Calculated properties

gallium mononitride (GaN), nearest-neighbor Cd$_{Ga}$–Zn$_{Ga}$ pair, charge -1, spin 1/2, about C1 symmetry, nucleus: N with 2 Ga at 1.91 to 1.92 Å, 1 Zn at 2.01 Å and 1 Cd at 2.22 Å, with the most spin
functional: r²SCAN on HSE06 geometries
remark: in a test radical the isotropic part was over 25% off the all-electron value
¹⁴N Fermi contact hyperfine constant: 33.8 MHz
¹⁴N dipolar HFCC A$_{dip}$ (A∥ = A$_{iso}$ + 2A_dip): 23.8 MHz